(110)-oriented BaMg₃ surface in Fm-3m, 16.5 Å film / TM / D(E) averaged from about 0.2 eV below to about 0.2 eV above E_F: 0.780 states/eV per atom
(010)-oriented Ta₃Mo₂Rh surface in Cmmm, 6.7 Å film / PET-OMAD-S (machine-learned potential) / specific surface energy: 3.35 J/m2